crystal	space group	system	functional	remark	computed smallest direct gap [eV]
Sc$_{3}$InN$_{4}$	Pm$\bar{3}$m	under an applied pressure of 2.5 GPa	HSE06	-	1.784
CuBiSe$_{2}$	R3m	-	r²SCAN	doubtful: the gap is so narrow that the bands may be crossed or inverted	0.036